First-principles data

With DFT (PBEsol), we obtain for Y₂Pt₂In [#71] an elastic Debye temperature of 230.3 K.
Calculations on BaCu₂P₄ [#70] with hybrid DFT (HSE06) yield a volume of 21.2 Å³ per atom.
With HSE06+D3, we obtain for GeH₃Cl (chlorogermane) [#36] (under an applied pressure of 1.5 GPa) (remark: without LO-TO splitting) a top optical phonon of 2248 cm⁻¹.
With optB88-vdW, we obtain for K₂N₃Br [#127] a calculated smallest direct gap of 3.884 eV.
Calculations on YMn2Si2 [Fmmm] with DFT (PBEsol) yield a net moment of 0.67 μB per atom.
With DFT (PBEsol), we obtain for Lu₆NbO₁₂ [#148] an energy of formation of -3.37 eV per atom.
Calculations on Pd3AgAu2O6 [P2/m] with PBEsol+DMFT yield a largest lasting moment of a d shell in the paramagnet of 0.048 μB, a largest instantaneous moment of a d shell of 0.855 μB and a mass enhancement of the quasiparticles of 1.031.
With DFT (LDA), we obtain for CuPtNiAl3 [P4mm] (remark: doubtful: it includes the strain energy of another functional's geometry) an energy of formation of -0.62 eV per atom.